First-principles data

Compound & Space group & System & Method & Remark & Result \\
\hline
the reaction Ru(acac)2(CO)2* → Ru(acac)(CO)2* + acac* on Ru(10-15) precovered with 1.2 acac per nm² & - & 1.69 nm² cell, acac: acetylacetonate & harmonic transition-state theory on RPBE//rev-vdW-DF2 & DFT didn't follow the whole path; may be too fast, as any rise to the separated fragments isn't counted; the reactant is unbound in this method, so this means little & log10 of the forward rate coefficient in s⁻¹ at 200 °C 13.0; log10 of the forward rate coefficient in s⁻¹ at 300 °C 13.1; log10 of the forward rate coefficient in s⁻¹ at 400 °C 13.1 \\
polar orthorhombic (Pca21) Hf₀.₂₅Zr₀.₇₅O₂ with Si on 6.25% of the cation sites & - & no applied stress, one quasirandom Zr₂₃Hf₇Si₂O₆₄ supercell, single-domain homogeneous reversal, Pbcm-mediated, O crossing from one side of the cation planes to the other & r2SCAN+rVV10 & not checked against measurements; a more distorted form of the stress-free polar phase is lower & polarization reversal barrier 167.1 meV per formula unit; E_reversed − E_initial (dopants fixed in place) -0.7 meV per formula unit; spontaneous polarization P_s (half the switched charge along c) 82.1 μC/cm2 \\
amorphous InGaZnO_x (In/Ga/Zn molar ratio 3/2/1) & - & O atom (neighbours In at 2.04 Å (which has 6 O), In at 2.07 Å (5 O), In at 2.12 Å (6 O); 2.58 Å from the defect) at an O vacancy (charge 0; the missing O was bonded to 3 In and 1 Ga; nearest metals Ga at 1.6 Å, In at 2.0 Å, In at 2.6 Å, In at 2.6 Å and In at 3.6 Å), convolved with a 1 eV broadening function, energies calibrated on the observed peak of ZnO & r2SCAN with a full core hole & such values missed their lab check; a learned potential made the glass & rising-edge energy at 0.25 Mb in the O K-edge absorption spectrum 531.15 eV; normalized first moment of the O K-edge XAS spectrum over 528–548 eV 538.35 eV; photon energy of the 1st of 2 absorption maxima at the oxygen K edge 532.8 eV; photon energy of O K-edge absorption peak 2 of 2 538.9 eV \\
bare Ir(111) & - & band of the C-C stretch of CH3 bonded to C (mixed with the bend of CH bonded to two C and Ru; one mode per cell) at the reacting site after the step Ru(EtCp)2 → C14H17Ru* + H* (Ru(EtCp)2 dissociates at a C-H bond of an ethyl's CH3), 1.0 nm² cell & r2SCAN+rVV10 & such values missed their lab check in r2SCAN+rVV10; the product may have lower forms & harmonic vibrational wavenumber ν̃ 983 1/cm; harmonic wavenumber after deuteration (H → D) 782 1/cm \\
amorphous InGaZnO_x (In/Ga/Zn molar ratio 1/4/1) & - & Ga atom (neighbours O at 1.85, 1.86, 1.86 and 1.89 Å; nearest metal Ga at 3.17 Å; 4.64 Å from the defect) at an O vacancy holding one H (charge 0; as H on metal; the missing O was bonded to 3 Ga; nearest metals Ga at 1.8 Å, Ga at 2.1 Å, Ga at 2.3 Å, Zn at 2.8 Å and Ga at 3.1 Å) & HSE06 on r2SCAN geometries & a learned potential made the glass; this form is never the stable one in HSE06 & s-projected atomic spin population (PAW sphere) 0.007 electrons; p spin population ρ_p inside the atom's PAW sphere 0.005 electrons; d contribution to the atomic spin moment inside the PAW sphere 0.001 electrons \\
(111)-oriented silicon in which every top surface atom carries one Br atom & - & etch step (*Si)3SiBr + HCl(g) → (*Si)2SiBrCl + *SiH (HCl breaking the Si-Si back bond), 1.15 nm² surface cell & r2SCAN+rVV10 & - & Si-Cl distance at the transition state (a bond that the reaction forms) 2.93 Å; Si-H distance at the transition state (a bond that the reaction forms) 1.69 Å; chlorine–hydrogen separation in the transition state for the bond that breaks 1.91 Å; scissile Si–Si bond length in the transition-state geometry 2.65 Å; lower bound on the imaginary frequency of the transition state 418 1/cm \\
V_O near the orthorhombic HfO₂(100)/amorphous SiO₂ interface & - & orthorhombic HfO₂, 4.5 Å from interface 1, Hf CN = 3 & HSE & one site in one model; a metastable level; this method missed its lab check & Franck–Condon level for the 0 → -1 charge change, measured up from the VBM of orthorhombic HfO₂ 6.27 eV; lattice relaxation energy following the vertical 0 → -1 transition 0.77 eV; Franck–Condon level for the -1 → 0 charge change, measured up from the VBM of orthorhombic HfO₂ 4.47 eV; lattice relaxation energy following the vertical -1 → 0 transition 1.03 eV; mass-weighted distortion ΔQ (0/-1) 4.5 amu^½ Å \\
reaction Cu(Me-amd)* → Cu(CH3NC(CH2)NCH3)* + H* on Al/Cu-terminated θ-CuAl2(101) & - & Me-amd: N,N'-dimethylacetamidinate & rev-vdW-DF2 & this method puts whole depositions too far uphill & reaction energy with each species adsorbed separately 0.66 eV \\
uncovered W(110) surface & - & etch step CH3F(g) → CH3 (on 3 W) + F (on 1 W) (CH3F breaking its C-F bond), 1.13 nm² surface cell & transition-state theory on rev-vdW-DF2//r2SCAN+rVV10 & not checked against measurements; its electronic state is in doubt & log10 of the rate of passing over the activation barrier in s⁻¹ per available site, gas reactant at 1 Torr, 25 °C -2.9; log10 of the rate of passing over the activation barrier in s⁻¹ per available site, gas reactant at 1 Torr, 250 °C -0.1; log10 of the rate of passing over the activation barrier in s⁻¹ per available site, gas reactant at 1 Torr, 600 °C 1.7; log10(k/s⁻¹) from the adsorbed state at 25 °C 2.6; log10(k/s⁻¹) from the adsorbed state at 250 °C 7.3; log10(k/s⁻¹) from the adsorbed state at 600 °C 10.0 \\
Cu self-diffusion along the coincidence interface of Cu(111) with N-terminated TiN(111) & - & 4:3 coincidence cell, rotation angle 30°, TiN strained by -2.4% and -2.4% & RPBE & the same calculation in r2SCAN missed its lab check; an idealized interface; may depend on the cell's width & formation energy of the Cu self-interstitial atom (SIA) 2.27 eV \\
uncovered GaAs (110) crystal face & - & etch step *GaCl + HCl(g) → *GaCl-Cl + H (on 1 As), where Cl is shared with Ga (HCl splitting its H-Cl bond; once the site has reacted with 1 HCl), 1.35 nm² surface cell & r2SCAN+rVV10 & its k-points omit Γ, so the gap may be too wide & E_HOMO − E_vac of the slab before reaction -5.76 eV; E_LUMO (slab, before reaction, vs. vacuum) -4.06 eV \\
alpha-aluminum(III) oxide & #167 & substitutional carbon impurity at the oxygen site, overall spin moment 2 μB when the defect charge is 0, 1 μB when it is -1 & HISS & such values missed their lab check & lattice relaxation energy in charge state 0, starting from the relaxed structure of charge state -1 1.53 eV; Huang-Rhys parameter for charge state 0, from the relaxed geometry of charge state -1 22; effective phonon frequency ħΩ for charge state 0 in the 0/-1 configuration coordinate diagram 63 meV; lattice relaxation energy in charge state -1, starting from the relaxed structure of charge state 0 1.56 eV; Huang-Rhys parameter for charge state -1, from the relaxed geometry of charge state 0 21; effective phonon frequency ħΩ for charge state -1 in the 0/-1 configuration coordinate diagram 65 meV \\